F/PtSi(011), Si-terminated, axes b < a < c, 1.58 nm² cell by RPBE//rev-vdW-DF2 (remark: not checked against measurements; the surface itself rearranges; lies above a mixture of thinner and denser layers in rev-vdW-DF2; may be far too high, as forms that rebuild the surface were set aside) -> mean formation energy per adsorbate (7.6 per nm², against F2(g)) -3.85 eV
gaseous RhBr(CO), name: bromo(carbonyl)rhodium by ωB97X-D3(BJ) -> Hirshfeld charge on the Rh atom 0.40 e, Hirshfeld charge on the Br atom -0.38 e, Hirshfeld charge on the carbonyl ligand -0.02 e, Hirshfeld spin population on the Rh atom 1.94, Hirshfeld spin population on the Br atom 0.04, Hirshfeld spin population on the carbonyl ligand 0.02
polar orthorhombic (Pca21) ZrO2 with Co on 6.25% of the cation sites and compensating vacancies on 3.12% of the O sites, stress-free, one quasi-random Zr30Co2O62 cell by HSE06 (remark: not checked against measurements) -> mean optical permittivity 4.60
single Ru adatom at a close-packed step on the Mo(110) surface by transition-state theory on r2SCAN+rVV10 (remark: this method missed its lab check on barriers; the slab's magnetism may be an artefact) -> rate per path of hopping along the step's foot (25 °C) 86 s⁻¹, rate per path of hopping along the step's foot (100 °C) 11000 s⁻¹, rate per path of hopping along the step's foot (250 °C) 2.7e+06 s⁻¹, rate per path of hopping along the step's foot (400 °C) 5.8e+07 s⁻¹
the gas-phase reaction Zr(NMe2)3(acac) → Zr(NMe2)2(acac) + NMe2, acac: acetylacetonato by ωB97M-V//PBE0-D3(BJ) (remark: not checked against measurements) -> bond dissociation enthalpy at 298 K 308.2 kJ/mol, Gibbs energy of reaction at 298 K and 1 bar 248 kJ/mol, Gibbs energy of reaction at 500 K and 1 bar 207 kJ/mol, Gibbs energy of reaction at 700 K and 1 bar 166 kJ/mol
an isolated pair of neutral Ar and Mo atoms, lowest electronic state found, relative to the separate atoms by scalar-relativistic CCSD(T) (remark: not checked against measurements) -> interaction energy (0.8 Å apart) 311.3 eV, interaction energy (0.9 Å apart) 194.7 eV, interaction energy (1 Å apart) 124.9 eV, interaction energy (1.1 Å apart) 83.31 eV, interaction energy (1.2 Å apart) 56.29 eV, interaction energy (1.3 Å apart) 38.34 eV
CuAl (C2/m), (110) surface, outer planes as cut: Cu/Cu/Al/Cu at depths of 0.0/0.4/0.6/1.0 Å, axes: 12.1 × 4.1 × 6.9 Å by r2SCAN+rVV10//rev-vdW-DF2 (remark: not checked against measurements) -> work function 4.5 eV
an N vacancy near the interface of Si3N4 on Si(001), 2.4 Å into the amorphous Si3N4 from interface 1, at a site bonded to 3 Si by HSE06 (remark: one site in one model; a metastable level; this method missed its lab check; includes rebonding) -> mass-weighted displacement ΔQ between the charge states (0/-1) 7.9 amu^½ Å
SiGe (F-43m), Ge primary knock-on atom (PKA), bonded to 4 Si, 144-atom cell at 0 K, kicked along [-0.08 -1 -0.75], 33° from pointing at a bonded neighbour, on a line that passes 0.6 Å from the Ge atom 3.9 Å ahead, one trajectory after a recoil of 17.2 eV by r2SCAN molecular dynamics -> number of vacant Ge sites left 0.00, number of vacant Si sites left 0.00, number of atoms left out of place (interstitial, shifted or on another element's site) 2, number of atoms that took a like atom's site 0.00, final distance of the struck atom from its site 1.2 Å
amorphous Al2O3 with 7.2 OH per nm², reaction Mo(CO)6 → Mo(CO)5* + CO at a full inhibitor layer of 1,3-dimethylimidazol-2-ylidene (bound by IMe → IMe*; 0.9 per nm²), 1.11 nm² cell, gas at 10 Pa by transition-state theory on r2SCAN+rVV10 (remark: not checked against measurements; one patch of a glass that a learned potential made; the slab has a lower form; with estimated vibrations) -> log10 of the net rate per site in s⁻¹, ignoring competing reactions (150 °C) -3.6, log10 of the net rate per site in s⁻¹, ignoring competing reactions (250 °C) -2.9, log10 of the net rate per site in s⁻¹, ignoring competing reactions (350 °C) -2.4
fourth transition state in the aqueous cleavage of the Si-N bond of Si(NH2)3-NHSiH3 (a cluster model of silicon nitride) by H3PO4, 3 further explicit waters, etchant at 1 mol/L, associative path; at this point: 2 H transfers by ωB97M-V/SMD//B3LYP-D4 -> Si-N Wiberg bond order (bond to the leaving group) 0.44, intrinsic atomic orbital charge on the central Si 1.74 e, intrinsic atomic orbital charge on the leaving N -0.93 e
pseudomorphic Ni on bare MgO(100), 2 monolayers by r2SCAN+rVV10 -> work function 4.56 eV, shortest distance from the first layer to substrate O 2.03 Å, Bader charge per atom of the first layer 0.03 e, magnitude of the top layer's Hirshfeld spin moment per atom 0.73 μB, top layer's d-band centre relative to the Fermi level -1.45 eV
Si(111) capped by a monolayer of H, one on each topmost Si, etch step (*Si)SiH3 + H(g) → *Si• + SiH4(g) (H• breaking the last Si-Si back bond; once the site has reacted with 2 H2), 1.15 nm² cell by r2SCAN+rVV10 (remark: not checked against measurements) -> reaction energy (from the separated reactants to the separated products) -1.75 eV
amorphous SiO2 with 4.1 Si-CH3 per nm², etch step (*O)2Si(CH3)2 + HF(g) + H2O(g) → (*O)SiF(CH3)2 + *OH + H2O(g) (HF breaking the Si-O back bond, with H2O as the proton's relay), at the Si that starts bonded to O at 1.64, O at 1.65, C at 1.84 and C at 1.85 Å, whose 1.65 Å bond breaks, 1.45 nm² cell by r2SCAN+rVV10 (remark: one patch of a glass that a learned potential made; one site of one small amorphous model) -> Si-F distance at the transition state (a bond that the reaction forms) 1.93 Å, O-H distance at the transition state (a bond that the reaction forms, shorter of two) 1.03 Å, O-H distance at the transition state (a bond that the reaction forms, longer of two) 1.21 Å, F-H distance at the transition state (a bond that the reaction breaks) 1.48 Å, O-H distance at the transition state (a bond that the reaction breaks) 1.21 Å, Si-O distance at the transition state (a bond that the reaction breaks) 1.79 Å
amorphous indium gallium zinc oxide with an atomic ratio of In:Ga:Zn = 3:1:2, O atom (bonded to 3 In and 1 Zn at 2.05 to 2.16 Å), defect-free, quenched sample 3 by HSE06 on r2SCAN geometries (remark: such values missed their lab check; a learned potential made the glass) -> quadrupole coupling C_Q of ¹⁷O 2.56 MHz
sinoite (disilicon dinitride oxide), hydrogen-vacancy pair (H_i–V_O), charge -2, spin 1/2, about C1 symmetry, nucleus: H with 1 Si at 1.56 Å, part of the defect, 1.56 Å from the atom with the most spin by PBEsol on HSE06 geometries -> isotropic ¹H hyperfine coupling a -17.5 MHz, axial ¹H hyperfine coupling b (A∥ = a + 2b) -3.31 MHz, net spin on the atom (in its Voronoi cell) 0.041 electrons